Calculated properties

| crystal | system | functional | remark | result |
|---|---|---|---|---|
| surface step CHCHCHCHC* + O* → CCHCHCHC* + OH* on the (111) face of iridium | - | rev-vdW-DF2 | a much lower path may exist | C–H distance in the transition state, breaking bond 1.30 Å; transition-state H–O distance for the bond being formed 1.31 Å; abs(ν_imag) at the TS, rigid slab 1377 cm^-1; q_ads(TS), net Bader charge -1.05 e; ΔE_ZPE‡ for the forward reaction -0.14 eV |
| Langmuir–Hinshelwood step EtCp_ad + O_ad → cyclo[C(CH2CH3)CCHCHCH]_ad + OH_ad on Ru(10-15) | - | rev-vdW-DF2 | - | C–H distance in the transition state, breaking bond 1.53 Å; transition-state H–O distance for the bond being formed 1.17 Å; abs(ν_imag) at the TS, rigid slab 1136 cm^-1; q_ads(TS), net Bader charge -1.17 e; ΔE_ZPE‡ for the forward reaction -0.18 eV |
| bond scission of adsorbed CH2CH that gives CH2C* and H* on molybdenum (321) | - | rev-vdW-DF2 | - | C–H distance in the transition state, breaking bond 1.68 Å; abs(ν_imag) at the TS, rigid slab 858 cm^-1; q_ads(TS), net Bader charge -1.30 e; ΔE_ZPE‡ for the forward reaction -0.12 eV |
| C2H4* → CH2CH* + H* on Rh(111) precovered with 6.0 CH3C/nm² | 1.01 nm² cell | rev-vdW-DF2 | - | C–H distance in the transition state, breaking bond 1.60 Å; abs(ν_imag) at the TS, rigid slab 774 cm^-1; q_ads(TS), net Bader charge -0.26 e; ΔE_ZPE‡ for the forward reaction -0.16 eV |
| bond scission of adsorbed CH2CNHCH2 that gives CH2CNHCH* and H* on cobalt (0001) | - | rev-vdW-DF2 | - | C–H distance in the transition state, breaking bond 1.63 Å; abs(ν_imag) at the TS, rigid slab 811 cm^-1; q_ads(TS), net Bader charge -0.74 e; ΔE_ZPE‡ for the forward reaction -0.13 eV |